First-principles data

Crystal & Symmetry & System & Functional & Remark & Result \\
\hline
Ga$_2$O$_3$ in the amorphous phase & - & O atom (bonded to 3 Ga at 1.82 to 1.95 Å) (the lower in coupling of 2 such), sample 8, generated by quenching, no defect introduced & LAK on r2SCAN geometries & such values missed their lab check; a learned potential made the glass & quadrupole coupling C_Q of ¹⁷O 4.44 MHz \\
gallium arsenide & - & Be–Si complex ($\mathrm{Be_{Ga}}$–$\mathrm{Si_{Ga}}$), charge 0, Cs symmetry, local vibrational mode: the 4th highest of 6 & r²SCAN & - & share of the mode's kinetic energy (on the defect's Si) 0.81; share of the mode's kinetic energy (on an As 2.34 Å from the defect's Be) 0.10; share of the mode's kinetic energy (on an As 2.41 Å from the defect's Si) 0.05; angle of the motion from a ⟨110⟩ direction (for the defect's Si) 8 degrees \\
amorphous SiO2 with 4.1 OH per nm² & - & reaction O-H* + O-Sb(NMe2)2* → (O)2Sb(NMe2)* + HNMe2 (later ligand exchange; following O-H* + Sb(NMe2)3 → O-Sb(NMe2)2* + HNMe2; the grafted Sb is bonded to one O of the surface), 1.45 nm² cell & ωB97M-V//r2SCAN+rVV10 & not checked against measurements; one patch of a glass that a learned potential made & reaction energy (to the separated products, at the best site found) 0.34 eV \\
InMe3 adsorbed on fluorinated α-Al2O3(0001), with 5.1 terminal F and 5.1 bridging F per nm² & - & coverage 0.73 per nm², intact & r2SCAN+rVV10 & not checked against measurements; partly dissociated, with a bond stretched by over 18%; at best metastable, as a reacted form is lower in r2SCAN+rVV10; a bond of the surface opens & adsorption energy (negative if bound) -1.48 eV \\
rutile TiO2 & P42/mnm & Ir on Ti's site, net spin 2 μB at charge +3 and 3 μB at charge +2 & HISS & the spin is unsure; depends on the cell's size; the host also self-traps holes; such values missed their lab check & vertical photoionization energy (hole release from charge +3) 1.52 eV \\
bare Mo(110) surface & - & Br atom (bonded to Ti, and to 3 Mo of the surface; one of 2 alike) of intact adsorbed TiBr4, adsorbed at a surface density of 0.89 × 10¹⁴ per cm² & RPBE ΔSCF on r2SCAN+rVV10 geometries & its lab check passed, but had no case like this; partly dissociated, with a bond stretched by over 18%; at best metastable, as a reacted form is lower & core-level Br 3d5/2 binding energy (from the Fermi level, calibrated to one measured line) 69.95 eV \\
single layer of NbOI$_2$-type NbOF$_2$ & - & in a form with the cell's two metals shifted opposite ways, on the polar form's lattice & r²SCAN & not checked against measurements & energy relative to the polar form -5.88 meV per 8-atom cell \\
Re adatom on suspended single-layer 1H-MoS$_2$ with a single Nb_Mo substitution & - & - & rev-vdW-DF2 on r2SCAN+rVV10 geometries & the same calculation in r2SCAN+rVV10 missed its lab check & energy relative to the free atom (at the transition state for passing through) -1.14 eV; energy relative to an adatom on the pristine sheet (at the transition state for passing through) 0.72 eV \\
monoclinic HfO2 & P21/c & Sc on Hf's site next to interstitial Li, charge +1, spin 1/2, about C1 symmetry, nucleus: Sc with 7 O at 2.04 to 2.27 Å and 1 Li at 2.43 Å, part of the defect, 2.19 Å from the atom with the most spin & HSE & - & net spin on the atom (in its Voronoi cell) -0.011 electrons; net s spin on the atom (in its PAW sphere) -0.001 electrons; net p spin on the atom (in its PAW sphere) -0.002 electrons; net d spin on the atom (in its PAW sphere) -0.012 electrons \\
amorphous Si$_4$O$_5$N$_2$ with one added Ag atom & - & charge state +2, E$_F$ at midgap, averaged over the lowest-energy site of each cell & HSE06 on r2SCAN geometries & not checked against measurements; a learned potential made the glass; charge or spin leaves the guest in some cells & solution energy (against a free Ag atom) 2.23 eV \\
gas-phase ligand exchange between NbH$_3$F$_2$ and SiH$_4$ to form NbH$_4$F and SiH$_3$F & - & - & r2SCAN-D4//ωB97X-D3(BJ) & not checked against measurements; the saddle lies below the separated products & activation enthalpy at 298 K (from separated reactants, singlet path) 84.2 kJ/mol \\
Si(100)-(2×1):F with one F on each dimer atom & - & etch step (*Ge)(*Si)SiF2 + F(g) → (*Ge)SiF3 + *Si• (F• breaking the Si-Si back bond; once the site has reacted with 1 F2; Ge in place of one of the site's Si neighbours), lateral cell area of 1.18 nm² & r2SCAN+rVV10 & this method missed its lab check on barriers; no saddle was found; semilocal DFT tends to lower or remove radicals' barriers; the path was followed in a higher electronic state & activation barrier (from the start of the path) 0.00 eV \\
aqueous cleavage of the Si-C bond of Si(OH)2-CH2 in the ring Si(OH)2CH2(SiH2CH2) (a cluster model of SiC or SiCO) by HF2⁻ & - & with 3 extra explicit water molecules and 1 M etchant, via an associative route & B3LYP-D4/C-PCM & this method missed its lab check & Gibbs energy rise at 25 °C (between the two points that set ωB97M-V's barrier) 97.8 kJ/mol \\
perovskite CaTiO3 with 2 In for Ti and 1 O vacancy in 8 formula units & - & lowest arrangement found, stress-free, space group P1 & r2SCAN+rVV10 & not checked against measurements & mean bond length of Ca 2.434 Å; shortest bond of Ca 2.294 Å; effective coordination number of Ca 6.8; largest displacement of Ca from its ideal site 0.40 Å; mean bond length of In 2.113 Å; shortest bond of In 2.073 Å \\
amorphous mixed oxide of indium, gallium and zinc in the atomic proportions 3:1:1 & - & In atom (neighbours O at 2.07, 2.08 and 2.09 Å; H at 1.71 Å; nearest metal Zn at 3.05 Å; 1.71 Å from the defect) at an O vacancy holding one H (charge -1; as H on metal; the missing O was bonded to 3 In and 1 Ga; nearest metals Ga at 1.6 Å, In at 1.8 Å, In at 2.3 Å, In at 2.7 Å and In at 3.4 Å) & LAK ΔSCF on r2SCAN geometries & not checked against measurements; a learned potential made the glass; metals trap two of the electrons, and in HSE06 such forms are almost never as stable as charge +1; without the cell's charged background, about 0.2 eV higher per unit of positive charge & core-level In 3d binding-energy shift (relative to its element's mean in the defect-free film) -0.11 eV \\
the gas-phase ligand exchange ScBr3 + TiCl4 → ScBr2Cl + TiBrCl3 & - & - & CCSD(T)//ωB97X-D3(BJ) & not checked against measurements & reaction enthalpy at 298 K -0.7 kJ/mol \\
[Ce(NO$_2$)(H$_2$O)$_7$]²⁺ dissolved in water & - & distorted capped square antiprismatic, doublet, ligand bound by 2 O; ligand, in any protonation state: nitrite & B3LYP-D4/C-PCM with no outer waters & - & O-H bond length of the most positive H 0.971 Å; zero-point energy 457.2 kJ/mol; coordination number of Ce 9 \\
bare Ir(111) & - & band of the antisymmetric deformation of CH3 bonded to N (the higher in wavenumber of 2 such; 2 modes per cell) at the reacting site before the step NMe2* + H* → HNMe2 (earlier: HNMe2 dissociates at a bond to H), 1.0 nm² cell & GGA-PBEsol & not checked against measurements & infrared intensity (per cell, field normal to the surface) 3.8 km/mol \\
Li/Sc co-substituted wurtzite ZnO with cation-site fractions of 16.7% Li and 16.7% Sc & - & fully relaxed, one Zn$_{32}$Li$_8$Sc$_8$O$_{48}$ SQS, lowest unconstrained polarization switching pathway found for 48 f.u. & r2SCAN+rVV10 & not checked against measurements & switching barrier 18.5 meV per formula unit \\
gaseous Rh(O2CH) & - & name: (formato)rhodium & binary-encounter-Bethe (BEB) theory on G0W0 levels//ωB97X-D3(BJ) & not checked against measurements & total electron-impact ionization cross section at 10 eV 0.183 Å²; total electron-impact ionization cross section at 12 eV 0.979 Å²; total electron-impact ionization cross section at 15 eV 2.54 Å²; total electron-impact ionization cross section at 20 eV 5.06 Å²; total electron-impact ionization cross section at 30 eV 8.49 Å²; total electron-impact ionization cross section at 50 eV 11.4 Å² \\
monoclinic zirconia & P2$_1$/c & Zr-site Pt, net spin moment: 0 μB for charge 0, 1 μB for charge -1 & HISS & one charge is never the lowest (negative U); such values missed their lab check & vertical emission energy if radiative (electron capture at charge 0) 0.72 eV; vertical photoionization energy (electron release from charge -1) 3.98 eV \\
bare Co(0001) surface & - & surface Co atom (bonded to 9 Co, and to S of the adsorbate; 0.1 Å above the adsorbate-free surface's top heavy atom; one of 3 alike) beside reacted SOCl2 (split into S (on Co), O (on Co) and 2 × Cl (on Co)), adsorbed at a surface density of 1.19 × 10¹⁴ per cm² & r2SCAN ΔSCF on r2SCAN+rVV10 geometries & its calibration, in a metal, may not carry over; other products may be lower; about the mean of a spin-split line & core-level Co 2p3/2 binding energy (from the Fermi level, calibrated to one measured line) 778.29 eV \\
Si–C bond cleavage of SiF$_3$–CH$_2$SiH$_3$, a SiC/SiCO cluster model, by two HF in aqueous solution & - & associative mechanism, 3 additional explicit waters, preformed etchant complex at 1 mol/L & ωB97M-V/SMD//B3LYP-D4 & this method missed its lab check & Gibbs energy of the reactant complex relative to the separated reactants (25 °C) 28.3 kJ/mol; Gibbs energy of the first transition state relative to the separated reactants (Si-F forms and H transfer, 25 °C) 42.6 kJ/mol; Gibbs energy of the intermediate relative to the separated reactants (adduct, 25 °C) 29.1 kJ/mol; Gibbs energy of the second transition state relative to the separated reactants (Si-F forms, Si-C breaks and H transfer, 25 °C) 139.9 kJ/mol; Gibbs energy of the product complex relative to the separated reactants (25 °C) -84.7 kJ/mol \\
Ga at the Cu(111)/TiN(111) coincidence interface with Ti-terminated TiN & - & 1 solute per 0.66 nm², 4:3 surface unit cell match, twist angle 30°, TiN strain -2.4% and -2.4% & GGA-PBEsol & the same calculation in r2SCAN missed its lab check; an idealized interface, with no sites tried inside the TiN; the conductor would break within itself first & Rice-Wang change in the work of separation per solute atom (negative if embrittling) (solute on the Cu fracture surface) -0.17 eV \\
molybdenum disilicide & I4/mmm & diffusion of interstitial Sb & r²SCAN & - & Bader charge of Sb (at the transition state) -0.74 e; magnetic moment of Sb (at the transition state) 0 μB; relaxation volume (at the transition state) 35.7 Å³; shortest Sb-Si distance (at the transition state) 2.41 Å; shortest Sb-Mo distance (at the transition state) 2.64 Å \\
NaCl & Fm-3m & cleavage on the (210) plane, with a stepped cut in a cell of 5.60 × 12.52 Å & HSE06 on r2SCAN geometries & not checked against measurements & relaxed work of separation (both faces together, for the lowest structure found in r2SCAN) 0.451 J/m² \\
Rh(CH$_2$CHCH$_2$)$_2$ adsorbed on the Rh(111) surface precovered with 3.8 × 10^14 N atoms/cm² & - & simulation cell of 1.57 nm² in the surface plane & optB88-vdW//rev-vdW-DF2 & the same calculation in rev-vdW-DF2 missed its lab check on clean surfaces & formation energy (against Rh(s), CH4(g) and H2(g)) 5.05 eV \\
wurtzite GaN & P63mc & Ca on Ga's site next to S on N's site, charge +1, spin 1/2, about Cs symmetry, nucleus: Ga with 4 N at 1.93 to 1.95 Å, 3.34 Å from the atom with the most spin & HSE & the isotropic part lacks core polarization & isotropic ⁶⁹Ga hyperfine coupling a -10.2 MHz; axial ⁶⁹Ga hyperfine coupling b (A∥ = a + 2b) 0.54 MHz \\
zinc telluride & - & Zn-site Ge, lowest-energy configuration for each charge state & HSE & not checked against measurements & transition level above valence band (+1/0) 0.82 eV; pressure coefficient of the transition level's height above the valence band (+1/0) 20 meV/GPa; pressure coefficient of the transition level's depth below the conduction band (+1/0) 89 meV/GPa \\
Ru(0001) slab with H adatoms in threefold fcc sites at full monolayer coverage & - & C atom (in a molecule with no bond to the surface; bonded to N and 2 C) of intact adsorbed aniline, adsorbed at a surface density of 0.99 × 10¹⁴ per cm² & PBEsol ΔSCF on r2SCAN+rVV10 geometries & not checked against measurements; a charge-transfer final state, so the main line may lie higher & core-level C 1s binding-energy shift (relative to C bonded to N and 2 C in gaseous aniline, after adding the adsorbate-free surface's work function) -1.08 eV \\
amorphous mixed oxide of indium, gallium and zinc in the atomic proportions 5:1:3 & - & O atom (bonded to 2 In and 2 Zn; 3.48 Å from the defect) at interstitial H (charge -1; as a hydroxyl; nearest metals Zn at 2.3 Å, In at 2.6 Å, Ga at 2.8 Å, In at 2.9 Å and Zn at 3.0 Å) & r²SCAN & not checked against measurements; a learned potential made the glass; it may ionize in a larger cell; metals trap two of the electrons, and in HSE06 such forms are almost never as stable as charge +1; without the cell's charged background, about 0.2 eV higher per unit of positive charge; with the core hole its sign may differ & initial-state O 1s binding-energy shift (relative to its element's mean in the defect-free film) 0.13 eV; initial-state O 1s binding-energy shift (relative to the same atom without the defect) -0.16 eV \\
bare Ta(110) surface & - & N atom (bonded to 5 Ta of the surface) of reacted NF3 (split into N (on Ta) and 3 × F (on Ta)), adsorbed at a surface density of 0.81 × 10¹⁴ per cm² & RPBE ΔSCF on r2SCAN+rVV10 geometries & not checked against measurements; other products may be lower & core-level N 1s binding-energy shift (relative to N bonded to 3 F in gaseous NF3, after adding the adsorbate-free surface's work function) -11.84 eV \\